TiHfSr2O6 [I4/m] | LDA+U (remark: doubtful: it includes the strain energy of another functional's geometry) | ΔE_mix vs. I4/mcm SrHfO3 and I4/mcm SrTiO3 4.860 meV per atom